Computed values

1. clean C54-TiSi2(001) relative to a-SiO2 with a surface coverage of 4.1 OH nm⁻², initial uptake of bis(cyclopentadienyl)ruthenium with no inhibitor, precursor supplied at 10 Pa: transition-state theory on rev-vdW-DF2//r2SCAN+rVV10 (no better than guessing on published processes) (remark: this method missed its lab check on sticking probabilities; first steps on ideal surfaces, not a film's selectivity; one patch of a glass that a learned potential made; the slab has a lower form; this approach missed its lab check on selectivity; uptake on TiSi2(001) may be too high) log₁₀(r(TiSi2(001))/r(SiO2)), T = 150 °C 18.1, log₁₀(r(TiSi2(001))/r(SiO2)), T = 250 °C 14.6, log₁₀(r(TiSi2(001))/r(SiO2)), T = 350 °C 12.2